Simulation summary

Calculations on the (11-20) surface of CaMg2PBi (P3m1) (6.7 Å film) with HSE yield a mean nearest-neighbour distance of 2.710 Å, a z$_{max}$ − z$_{min}$ of the slab's atomic positions of 5.299 Å and a shortest nearest-neighbor distance of 2.528 Å.